Calculated properties

Compound & System & Method & Remark & Result \\
\hline
amorphous Ga$_2$O$_3$ (a-Ga$_2$O$_3$) & O atom (of a hydroxyl; neighbours Ga at 1.87 Å (which has 4 O), Ga at 1.98 Å (5 O); H at 0.983 Å; 0.98 Å from the defect) at interstitial H (charge +1; as a hydroxyl; nearest metals Ga at 2.4 Å, Ga at 2.5 Å, Ga at 2.8 Å, Ga at 3.0 Å and Ga at 3.1 Å) & HSE06 ΔSCF on r2SCAN geometries & a learned potential made the glass; includes a lasting rearrangement of the glass; without the cell's charged background, about 0.2 eV higher per unit of positive charge & XPS chemical shift ΔE$_b$ of the O 1s level relative to its mean in the defect-free film 1.16 eV \\
non-crystalline In-Ga oxide of metal composition In:Ga = 2:1 & O atom (of those within 4 Å) whose 1s level changes most at an O vacancy holding one H (charge -1; with two electrons trapped on metals) & r2SCAN ΔSCF & not checked against measurements; a learned potential made the glass; without the cell's charged background, about 0.2 eV higher per unit of positive charge; most sites may ionize in a larger cell; some sites aren't minima in HSE06; some sites include a lasting rearrangement of the glass; most sites are probably less stable than at charge +1 & site-averaged O 1s CLS (23 sites, site BE minus mean O BE in the defect-free film) -0.16 eV; XPS binding-energy shift of O 1s from the oxygen average in the defect-free film (lowest value among 23 sites) -1.21 eV; shift in O 1s core-electron binding energy (ΔCEBE) from the O average of the film without defects, maximum of 23 sites 0.51 eV; mean O 1s binding-energy shift of the 7 sites coordinated by 2 In and 1 Ga, referenced to the mean for O in the defect-free film -0.24 eV; mean O 1s binding-energy shift of the 3 sites coordinated by 2 In and 2 Ga, referenced to the mean for O in the defect-free film 0.00 eV; mean O 1s binding-energy shift of the 5 sites coordinated by 3 In and 1 Ga, referenced to the mean for O in the defect-free film -0.04 eV \\
non-crystalline SiO$_2$ on the (001) plane of beta-phase Ga$_2$O$_3$ & O atom (bonded to 2 Si at 1.62 to 1.63 Å with an angle of 130°; 6.2 Å into the amorphous SiO2 from the interface) in a stack & r2SCAN ΔSCF on HSE06 geometries & atoms' shifts narrowly missed their lab check; one small model of the interface; includes this model's interface dipole & ΔE$_B$(O 1s) relative to the average inside β-Ga$_2$O$_3$ 0.85 eV \\
non-crystalline In-Ga oxide of metal composition In:Ga = 1:1 & O atom (neighbours Ga at 1.85 Å (which has 4 O), Ga at 1.88 Å (5 O), In at 2.21 Å (5 O); 3.9 Å from the defect) at an O vacancy (charge +2; the missing O was bonded to 2 In and 1 Ga; nearest metals In at 2.1 Å, In at 2.7 Å, Ga at 3.0 Å, Ga at 3.0 Å and Ga at 3.2 Å) & r2SCAN ΔSCF & not checked against measurements; a learned potential made the glass; includes a lasting rearrangement of the glass; without the cell's charged background, about 0.2 eV higher per unit of positive charge & XPS chemical shift ΔE$_b$ of the O 1s level relative to its mean in the defect-free film -0.02 eV \\
bare Ti(0001) surface & O atom (in C2H5O; bonded to C, and to 3 Ti of the surface) of reacted EtOH (split into C2H5O (on Ti) and H (on Ti)), coverage 0.84 per nm² & RPBE ΔSCF on r2SCAN+rVV10 geometries & not checked against measurements; other products may be lower & core-level O 1s binding-energy shift (relative to O bonded to H and C in gaseous EtOH, after adding the adsorbate-free surface's work function) -2.13 eV \\
dried amorphous SiO2, with strained, exposed Si and 1.4 free OH per nm² & O atom (bonded to C and Si, and to Si of the surface; O-C 1.44 Å, O-Si 1.92 Å, O-surface Si 1.75 Å) of intact adsorbed Si(nPr)(OMe)3, coverage 0.69 per nm² & r2SCAN ΔSCF on r2SCAN+rVV10 geometries & not checked against measurements; one small patch, and a learned potential made the glass; the surface is metastable, as it has a lower form & core-level O 1s binding-energy shift (relative to O bonded to C and Si in gaseous Si(nPr)(OMe)3, 1.42 and 1.64 Å from its heavy neighbours) 1.58 eV; initial-state part of the O 1s shift (relative to O bonded to C and Si in gaseous Si(nPr)(OMe)3, 1.42 and 1.64 Å from its heavy neighbours) 2.60 eV; final-state (screening) part of the O 1s shift (relative to O bonded to C and Si in gaseous Si(nPr)(OMe)3, 1.42 and 1.64 Å from its heavy neighbours) -1.02 eV \\
amorphous In-Zn oxide (In:Zn = 5:1) & O atom (neighbours In at 2.12 Å (which has 5 O), In at 2.12 Å (6 O), In at 2.18 Å (6 O), Zn at 2.32 Å (5 O)), defect-free, quenched sample 7 & HSE06 ΔSCF on r2SCAN geometries & not checked against measurements; a learned potential made the glass & XPS chemical shift ΔE$_b$ of the O 1s level relative to its mean in the defect-free film -0.28 eV \\
rutile germanium oxide & $\mathrm{H_{i}}$–$\mathrm{V_{O}}$ center, charge +1, atom: O with 3 Ge at 1.79 to 1.88 Å, 3.9 Å from the defect & PBEsol ΔSCF on r2SCAN geometries & such values missed their lab check; the H fills the vacancy & E$_B$(O 1s) − E$_B$(O 1s, perfect crystal) 0.75 eV \\
amorphous In-Ga-Zn oxide (In:Ga:Zn = 2:3:1) & O atom (of a hydroxyl; neighbours Zn at 2.02 Å (which has 4 O), In at 2.19 Å (6 O), In at 2.25 Å (6 O); H at 1.017 Å; 1.02 Å from the defect) at interstitial H (charge +1; as a hydroxyl; nearest metals Ga at 2.5 Å, In at 2.6 Å, Zn at 2.7 Å, In at 2.8 Å and Ga at 2.8 Å) & HSE06 ΔSCF on r2SCAN geometries & a learned potential made the glass; without the cell's charged background, about 0.2 eV higher per unit of positive charge & XPS chemical shift ΔE$_b$ of the O 1s level relative to its mean in the defect-free film 1.17 eV \\
Si(001) with an overlayer of SiO$_2$ (model 3) & O atom (bonded to 2 Si at 1.62 to 1.65 Å with an angle of 134°; 3.0 Å from the defect's centre; 1.3 Å into the amorphous SiO2 from the interface) at a Si dangling bond (backed by three Si, a centre of the Pb family) with B in place of the Si (charge 0; 1.2 Å into the Si from the interface) in a stack & PBEsol ΔSCF on HSE06 geometries & atoms' shifts narrowly missed their lab check; one small model of the interface & O 1s chemical shift from the average binding energy in the bulk-like region of the amorphous SiO$_2$ in the absence of the defect -0.89 eV; initial-state (IS) core-level shift ΔE$_{IS}$ of O 1s, with the mean binding energy inside the defect-free amorphous SiO$_2$ taken as zero -0.06 eV; screening contribution to the O 1s binding-energy shift with respect to the average inside the a-SiO$_2$ without the defect -0.83 eV \\
a-HfO$_2$ between two Ti$_3$AlC(001) contacts & O atom (bonded to 1 Ti at 2.00 Å and 2 Hf at 2.00 to 2.04 Å; 4.1 Å from the defect's centre; 2.0 Å into the amorphous HfO2 from the electrode's outer plane) at a C vacancy (2.0 Å into the electrode from the electrode's outer plane) in a stack & PBEsol ΔSCF on r2SCAN geometries & atoms' shifts narrowly missed their lab check; one small model of the interface; the stack's own moments are left out & ΔE$_B$(O 1s) relative to the same atom in the defect-free system -0.01 eV; initial-state O 1s binding energy shift relative to the same atom in the defect-free structure 0.03 eV; ΔE$_B$^final(O 1s), screening term only, vs. the same atom without the defect -0.04 eV \\
amorphous In-Zn oxide (In:Zn = 1:1) & O atom (neighbours Zn at 1.92 Å (which has 4 O), In at 2.16 Å (6 O), In at 2.26 Å (5 O), In at 2.28 Å (6 O)), defect-free, quenched sample 7 & LAK ΔSCF on r2SCAN geometries & not checked against measurements; a learned potential made the glass & XPS chemical shift ΔE$_b$ of the O 1s level relative to its mean in the defect-free film -0.11 eV \\
non-crystalline In-Zn oxide of metal composition In:Zn = 1:2 & O atom (neighbours Zn at 1.97 Å (which has 4 O), Zn at 2.03 Å (4 O), In at 2.11 Å (5 O), In at 2.31 Å (6 O); 2.23 Å from the defect) at an O vacancy (charge +2; the missing O was bonded to 2 In and 2 Zn; nearest metals Zn at 1.7 Å, In at 2.2 Å, In at 2.3 Å, Zn at 2.9 Å and Zn at 3.2 Å) & HSE06 ΔSCF on r2SCAN geometries & not checked against measurements; a learned potential made the glass; without the cell's charged background, about 0.2 eV higher per unit of positive charge & XPS chemical shift ΔE$_b$ of the O 1s level relative to its mean in the defect-free film 0.68 eV \\
hexagonal La$_2$O$_3$ with a bare (0001) surface & surface O atom (bonded to 3 La, and to Hf of the adsorbate; 0.4 Å above the adsorbate-free surface's top heavy atom) beside intact adsorbed HfCl4, coverage 0.83 per nm² & r2SCAN ΔSCF on r2SCAN+rVV10 geometries & its lab check passed, but had no case like this; the substrate's O line converged slowly; a little less sure, as it converged slowly & binding energy offset of the oxygen 1s photoemission peak from the substrate's own peak 1.97 eV; final-state term of ΔE$_B$(O 1s) relative to the substrate peak 0.40 eV \\
amorphous InGaZnO$_4$ (a-InGaZnO$_4$) & O atom (neighbours Zn at 1.98 Å (which has 5 O), Zn at 1.99 Å (5 O), In at 2.09 Å (6 O), In at 2.40 Å (5 O); 2.6 Å from the defect) at an O vacancy holding one H (charge -1; as H on metal; the missing O was bonded to 1 In and 2 Ga; nearest metals Ga at 1.7 Å, Ga at 1.8 Å, In at 2.4 Å, Zn at 2.8 Å and Zn at 3.2 Å) & r2SCAN ΔSCF & not checked against measurements; a learned potential made the glass; metals trap two of the electrons, and in HSE06 such forms are almost never as stable as charge +1; without the cell's charged background, about 0.2 eV higher per unit of positive charge & XPS chemical shift ΔE$_b$ of the O 1s level relative to its mean in the defect-free film -0.55 eV \\
non-crystalline Ga-Zn oxide of metal composition Ga:Zn = 1:2 & O atom (neighbours Zn at 1.90 Å (which has 4 O), Zn at 1.96 Å (4 O), Zn at 2.03 Å (3 O), Zn at 2.20 Å (4 O); 2.67 Å from the defect) at an O vacancy with one H 2.8 Å away (charge -1; as H on metal; the missing O was bonded to 3 Ga; the metals nearest to the vacant site are Ga at 1.5 Å, Ga at 1.6 Å, Ga at 2.5 Å, Zn at 3.3 Å and Zn at 3.7 Å) & r2SCAN ΔSCF & not checked against measurements; a learned potential made the glass; metals trap two of the electrons, and in HSE06 such forms are almost never as stable as charge +1; without the cell's charged background, about 0.2 eV higher per unit of positive charge & XPS chemical shift ΔE$_b$ of the O 1s level relative to its mean in the defect-free film -0.49 eV \\
(001)Si/HfO$_2$ structure & O atom (bonded to 4 Hf at 2.04 to 2.41 Å; 2.6 Å from the defect's centre; 3.4 Å into the amorphous HfO2 from the interface) at an O vacancy (charge 0; 2.7 Å into the amorphous HfO2 from the interface) in a stack & r2SCAN ΔSCF on HSE06 geometries & atoms' shifts narrowly missed their lab check; one small model of the interface & O 1s chemical shift from the average binding energy in the bulk-like region of the amorphous HfO$_2$ in the absence of the defect -0.29 eV \\
non-crystalline In-Ga oxide of metal composition In:Ga = 1:2 & hydroxyl's O at an O vacancy holding two H (charge +2) & LAK ΔSCF on r2SCAN geometries & a learned potential made the glass; without the cell's charged background, about 0.2 eV higher per unit of positive charge; some sites aren't minima in HSE06; some sites include a lasting rearrangement of the glass & site-averaged O 1s CLS (8 sites, site BE minus mean O BE in the defect-free film) 1.38 eV; XPS binding-energy shift of O 1s from the oxygen average in the defect-free film (lowest value among 8 sites) 0.82 eV; shift in O 1s core-electron binding energy (ΔCEBE) from the O average of the film without defects, maximum of 8 sites 2.08 eV \\
pristine bixbyite-type Y$_2$O$_3$(111) & O atom (in C5H7O2; bonded to C, and to 2 Y of the surface) of reacted acetylacetone (enol) (split into C5H7O2 (on Y) and H (on O)), coverage 0.52 per nm² & HSE06 ΔSCF on r2SCAN+rVV10 geometries & not checked against measurements; other products may be lower & core-level shift (CLS) of O 1s with respect to O bound to C in the free acetylacetone molecule -0.64 eV \\
amorphous InGaZnO_x (In/Ga/Zn molar ratio 3/1/1) & O atom (neighbours Ga at 1.77 Å (which has 5 O), Ga at 1.82 Å (5 O); 2.56 Å from the defect) at interstitial H (charge -1; as H on metal; nearest metals In at 1.8 Å, In at 2.2 Å, In at 2.8 Å, Ga at 3.6 Å and In at 3.6 Å) & LAK ΔSCF on r2SCAN geometries & not checked against measurements; a learned potential made the glass; the structure isn't a minimum in HSE06; usually not the lowest form at this charge; includes a lasting rearrangement of the glass; without the cell's charged background, about 0.2 eV higher per unit of positive charge & XPS chemical shift ΔE$_b$ of the O 1s level relative to its mean in the defect-free film -1.02 eV \\
non-crystalline Al$_2$O$_3$ layer over a non-crystalline InGa$_3$Zn$_2$O$_8$ underlayer & O atom (bonded to 1 O at 1.46 Å and 2 Al at 1.87 to 1.90 Å; bonded to the added O; 3.4 Å into the amorphous Al2O3 from the interface) at interstitial O (charge 0; 2.9 Å into the amorphous Al2O3 from the interface) in a stack & PBEsol ΔSCF on HSE06 geometries & atoms' shifts narrowly missed their lab check; one small model of the interface; includes a wider rearrangement of the stack; a final state kept from drawing electrons into an empty level & ΔE$_B$(O 1s) relative to the same atom in the defect-free system 2.46 eV; initial-state O 1s binding energy shift relative to the same atom in the defect-free structure 2.80 eV; ΔE$_B$^final(O 1s), screening term only, vs. the same atom without the defect -0.34 eV \\
non-crystalline Al$_2$O$_3$ layer over a non-crystalline InGaZn$_4$O$_7$ underlayer & O atom (bonded to 3 Al at 1.73 to 1.86 Å; 2.7 Å from the defect's centre; 4.4 Å into the amorphous Al2O3 from the interface) at an O vacancy with added H (charge +3; 2.6 Å into the amorphous Al2O3 from the interface) in a stack & HSE06 ΔSCF & atoms' shifts narrowly missed their lab check; one small model of the interface; includes a wider rearrangement of the stack; atoms move off their sites; the passivant doesn't stay bonded at the defect & O 1s chemical shift from the average binding energy in the bulk-like region of the amorphous Al$_2$O$_3$ in the absence of the defect 1.08 eV \\
bare a-HfO$_2$ & O atom (in OH; bonded to H, and to Hf of the surface; accepting an H bond from O) of reacted H2O (split into OH (on Hf) and H (on O)), coverage 0.84 per nm² & PBEsol ΔSCF on r2SCAN+rVV10 geometries & not checked against measurements; one small patch, and a learned potential made the glass; other products may be lower & shift in O 1s core ionisation energy relative to oxygen attached to 2 H in H$_2$O gas -3.08 eV \\
gaseous thionyl chloride (SOCl2) & O atom (bonded to S), isolated molecule & CCSD(T) with a fixed core hole on r2SCAN+rVV10 geometries & - & shift in O 1s core ionisation energy relative to oxygen attached to 2 H in H$_2$O gas -0.80 eV \\